Calculated properties

cubic Ca$_3$FeO$_4$ [#221] by EV93 => total magnetic moment per atom 0.50 Bohr magnetons per atom
AuCu3-type UPb3 [Pm-3m], (111) surface, 10.9 Å film by GGA-PBEsol (remark: not the ground state; doubtful) => total magnetic moment per atom 0.01 Bohr magnetons per atom
hexagonal KCoCl$_3$ [#194], (10$\bar{1}$0)-oriented surface, 17.7-Å-thick slab by HSE => total magnetic moment per atom 0.60 Bohr magnetons per atom
tetragonal NpCl$_4$ [#141], (110)-oriented surface, 11.6-Å-thick slab by GGA-PBEsol => total magnetic moment per atom 0.60 Bohr magnetons per atom